ScRu6P4 [P-6m2], wavelength: 633, thickness: 10 by r²SCAN, for the best-conducting or the mean polarisation (remark: above a zero of ε1 at 0.79 eV that is too damped to count) -> first plasmon energy Ep (best-conducting or mean polarisation) 9.66 eV
ZrCoBi [F-43m] by the Bethe-Salpeter equation (on r²SCAN's bands) -> lowest singlet exciton binding energy from the Bethe–Salpeter equation 0.079 eV, exciton singlet–triplet splitting 32.2 meV, oscillator strength f of the lowest-energy bright exciton, maximized over light polarization 0.6 per nm³, total oscillator strength of the first bright excitonic transition 0.60 per nm³, offset above S1 of the lowest singlet exciton that is not optically dark 31 meV, energy of the first bright exciton relative to the lowest singlet exciton 31 meV
Mg3ZnO4 [Pmn21] by HSE06 -> computed lowest direct bandgap 4.55 eV
Li5AsS4Br2 [Amm2] by an independent-particle absorption spectrum (r²SCAN, shifted to HSE06's gap) -> computed absorption onset relative to the band gap 0.33 eV, birefringence value (Δn) at λ = 589 nm 0.070, n at 589 nm 2.10